Computed values

RPBE//rev-vdW-DF2 gives the bond-breaking step HCOOH* → HCOO* + hydrogen adatom on molybdenum (110) with a preadsorbed (CH3)3CN density of 2.9 nm⁻² (in-plane cell area 1.75 nm²) (remark: the clean surface's cell may differ in width) a TS energy shift, covered minus clean surface, gas-referenced of 0.61 eV.
optB88-vdW//rev-vdW-DF2 predicts that the reaction N2O* → N2* + O* on Ru(0001) precovered with 2.0 CH2CHCHCH2 per nm² (1.02 nm² cell) (remark: the same calculation in rev-vdW-DF2 missed its lab check on clean surfaces' barriers; the clean surface's value is doubtful) has a TS energy shift, covered minus clean surface, gas-referenced of -0.20 eV.
rev-vdW-DF2 gives the reaction Rh(C2H4)2(acac)* → Rh(C2H4)2* + acac* on Rh(211) precovered with 11.2 B per nm² (1.78 nm² cell, acac: acetylacetonate) (remark: this method missed its lab check on clean surfaces' barriers; it binds differently on the clean surface) a TS energy shift, covered minus clean surface, gas-referenced of -0.09 eV.
rev-vdW-DF2 gives the reaction Ir(MeCp)(cod)* → Ir(MeCp)* + cod* on Ir(211) precovered with 7.7 NH per nm² (1.82 nm² cell, cod: 1,5-cyclooctadiene) (remark: this method missed its lab check on clean surfaces' barriers; DFT didn't follow the whole path; it binds differently on the clean surface; the clean surface's value is doubtful) a TS energy shift, covered minus clean surface, gas-referenced of 4.18 eV.
rev-vdW-DF2 gives the reaction Cu(P(CH3)3)(Cp)* → Cu(Cp)* + P(CH3)3* on Al-terminated θ-CuAl2(001) precovered with 6.0 C2H5 per nm² (in-plane cell area 1.83 nm²) (remark: this method missed its lab check on clean surfaces' barriers; the surface itself rearranges; the layer rearranges into a higher form than its reference, and a lower one may exist; the search may have missed a lower arrangement of the layer; getting through the layer probably has a higher barrier; it binds differently on the clean surface) a TS energy shift, covered minus clean surface, gas-referenced of 2.68 eV.
optB88-vdW//rev-vdW-DF2 predicts that the reaction Co(tmeda)Cl2* → Co(tmeda)Cl* + Cl* on Si-terminated CoSi2(111) precovered with 5.4 CH3 per nm² (1.49 nm² cell, tmeda: tetramethylethylenediamine) (remark: the same calculation in rev-vdW-DF2 missed its lab check on clean surfaces' barriers; the surface itself rearranges; the barrier may be too low, as DFT didn't follow the whole path; the clean surface was searched harder than the layer) has a TS energy shift, covered minus clean surface, gas-referenced of 0.04 eV.